crystal & system & functional & remark & adsorbate binding energy E$_{b}$ (more negative = stronger binding) [eV] \\
\hline
CF$_{3}$COOH adsorbed on α-cristobalite SiO$_{2}$(101) with 2.4 × 10¹⁴ OSiMe3 and 2.4 × 10¹⁴ OH per cm² & coverage 0.61 × 10¹⁴ cm⁻², molecular state & ωB97M-V//r²SCAN+rVV10 & not checked against measurements; distant slab atoms move, so it may depend on the cell's size; one of several forms of this termination; at best metastable, as a reacted form is lower in r2SCAN+rVV10 & -0.86 \\
OH on chlorinated monoclinic HfO$_{2}$($\bar{1}$11) with 2.3 terminal and 6.9 bridging Cl per nm² & coverage 0.76 × 10¹⁴ cm⁻², molecular state & HSE06-D3//r²SCAN+rVV10 & not checked against measurements; a bond of the surface opens & -1.85 \\
BCl3 adsorbed on Si(100)-(2×1), with one OH and one H on each dimer, and every OH on the same side of the row & coverage 0.85 per nm², intact & CCSD(T)-corrected RPA+rSE//r²SCAN+rVV10 & not checked against measurements; at best metastable, as a reacted form is lower in r2SCAN+rVV10 & -1.09 \\
SiH(NMe2)3 adsorbed on amorphous Al2O3 with 7.2 F per nm² & coverage 0.90 × 10¹⁴ cm⁻², molecular state & ωB97M-V//r²SCAN+rVV10 & not checked against measurements; one small patch, and a learned potential made the glass; the surface is metastable, as it has a lower form & -2.05 \\